Li6CoMnN4 [I222], +1.5% biaxial strain in the (001) plane
functional: DFT (PBEsol)
remark: doubtful
longest Li–neighbour distance in the first coordination sphere: 2.435 Å
ε⊥ (normal to the (001) plane): -0.216 %

Li₄Mg [C2/m, #12], +1.5% biaxial strain in the (001) plane
functional: DFT (PBEsol)
longest Li–neighbour distance in the first coordination sphere: 3.778 Å
ε⊥ (normal to the (001) plane): -0.648 %

Cs₂LiSbBr₆ [Amm2, #38]
functional: DFT (PBE)
longest Li–neighbour distance in the first coordination sphere: 3.218 Å

NaLiGa₂Se₄ [C222₁, #20], +1% uniaxial strain along [010]
functional: DFT (PBEsol)
longest Li–neighbour distance in the first coordination sphere: 2.637 Å
avg. transverse strain εT: -0.237 %